{"compound": "ordered Al0.25Ga0.75Sb", "space_group": "P-43m, cubic", "system": "-3.6% (110) biaxial strain, out-of-plane dimension fixed", "method": "GGA-PBE", "average nearest-neighbor distance ⟨d_NN⟩ [Å]": 2.616, "min. Sb–1NN distance [Å]": 2.615, "distance from antimony to the furthest atom in its first coordination sphere [Å]": 2.643}
{"compound": "Ba2LaO6Ta", "space_group": "Amm2, orthorhombic", "method": "MACE-MPA-0 (machine-learned potential)", "E_form [eV atom⁻¹]": -3.12}
{"compound": "ordered Hf0.5Zr0.5SnS4", "system": "free-standing 2D crystal, at the lattice parameters of HfZrSn2Se8", "method": "DFT-LDA", "VBM depth below vacuum [eV]": 6.89}
{"compound": "HfN3TiZr", "space_group": "P-3m1, trigonal", "system": "ordered P-3m1 structure with 33% unlike-atom pairs", "method": "MACE-MPA-0 (machine-learned potential)", "incompressibility [GPa]": 262}
{"compound": "HfO8Ta3", "space_group": "R-3, rhombohedral", "system": "under 4.5 GPa", "method": "GGA-PBE", "near-Fermi-level density of states (DOS, window half-width ≈ 0.4 eV) [states/eV per atom]": 0.627}
{"compound": "actinium triiodide (AcI3)", "space_group": "P63/m, hexagonal", "method": "WC", "hole effective mass m_h* harmonically averaged over directions [m_e]": 0.707}
{"compound": "diamond-cubic Ge", "space_group": "Fd-3m", "method": "r²SCAN+rVV10", "incompressibility [GPa]": 75, "experiment": "bulk modulus 75 GPa (4-coordinated)"}
{"compound": "ZrCrN2", "space_group": "P-3m1", "method": "MACE-MPA-0 (machine-learned potential)", "remark": "not the ground state", "E_form [eV atom⁻¹]": -0.78}
{"compound": "TiO2", "space_group": "P42/nmc", "system": "on the lattice of HfO2", "method": "GW (G₀W₀@PBE)", "computed bandgap [eV]": 2.85, "experiment": "unstrained TiO2 (anatase, I41/amd): band gap 3.2 eV (bulk value)"}
{"compound": "ClMn2P", "space_group": "P3m1, trigonal", "method": "rev-vdW-DF2", "cell volume per atom [Å³ per atom]": 20.0}
{"compound": "TaMoS4", "system": "sheet, -0.8% biaxial strain in its plane", "method": "PET-OMAD-S (machine-learned potential)", "E_strained − E_unstrained [meV atom⁻¹]": 1.702, "average in-plane stress (tensile positive) [N/m]": -1.142}
{"compound": "ordered In0.875Al0.125As0.75Sb0.25", "space_group": "Pm, monoclinic", "method": "BLYP", "E_form [eV atom⁻¹]": -0.31}
{"compound": "Ba2CaO9Ti3", "space_group": "P4/mmm, tetragonal", "method": "GGA-PBE", "a [Å]": 3.986, "cell length c [Å]": 11.95, "density [g/cm^3]": 5.269, "average nearest-neighbor distance ⟨d_NN⟩ [Å]": 2.139}
{"compound": "GaIn5N6", "space_group": "P3m1, trigonal", "method": "GFN1-xTB (tight binding)", "cell volume per atom [Å³ per atom]": 16.6}
{"compound": "B2 W0.5Mo0.5", "space_group": "Pm-3m, cubic", "system": "-3% [111] uniaxial strain", "method": "r2SCAN meta-GGA", "cell volume per atom [Å³ per atom]": 15.5}
{"compound": "Br3ISiSr4", "space_group": "P-43m, cubic", "method": "PET-OMat-S (machine-learned potential)", "remark": "without LO-TO splitting", "highest-frequency Γ mode without LO–TO splitting [cm⁻¹]": 214}
{"compound": "CoGe4Ni2Pd", "space_group": "Pm, monoclinic", "system": "(001) in-plane biaxial strain of -3.6%", "method": "PET-OMat-S (machine-learned potential)", "cell volume per atom [Å³ per atom]": 13.9}
{"compound": "B20 manganese silicide", "system": "-2.4% [110] uniaxial strain", "method": "DFT-LDA", "near-Fermi-level density of states (DOS, window half-width ≈ 0.2 eV) [states/eV per atom]": 0.663, "spin polarization near the Fermi level [%]": -40.26, "max. atomic spin moment m_s [Bohr magnetons]": 1.078, "experiment": "unstrained MnSi (B20, P213): ordered moment 0.4 μB (for Mn, approximate, helical ordered state)"}
{"compound": "PtSe4Sn", "space_group": "C2/m, monoclinic", "method": "PBE+D3(BJ)", "cell volume per atom [Å³ per atom]": 22.9}
{"compound": "HfO8Ti2W", "space_group": "Cm, monoclinic", "method": "r2SCAN meta-GGA", "a [Å]": 12.22, "cell parameter along the b axis [Å]": 3.934, "cell length c [Å]": 6.652, "density [g/cm^3]": 6.340, "average nearest-neighbor distance ⟨d_NN⟩ [Å]": 1.901, "angle β between the conventional lattice vectors a and c [°]": 106.3}
{"compound": "Mg2Hg2Se3Te", "space_group": "Pm", "method": "MACE-MPA-0 (machine-learned potential)", "E_form [eV atom⁻¹]": -0.69}
{"compound": "Cs6OI4", "space_group": "R-3c", "method": "LAK", "computed direct gap E_g,dir [eV]": 2.278}
{"compound": "AlSbP2Br2", "space_group": "P2/m", "system": "at 4 GPa", "method": "GGA-PBEsol", "a [Å]": 4.510, "cell parameter along the b axis [Å]": 3.811, "cell length c [Å]": 7.573, "density [g/cm^3]": 4.775, "average nearest-neighbor distance ⟨d_NN⟩ [Å]": 2.434, "min. P–1NN distance [Å]": 2.115}
{"compound": "O6Si2Sn", "space_group": "C222, orthorhombic", "system": "(100) in-plane biaxial strain of +1.5%", "method": "GGA-PBE", "distance from oxygen to the furthest atom in its first coordination sphere [Å]": 1.634, "strain along the (100) plane normal [%]": -1.285}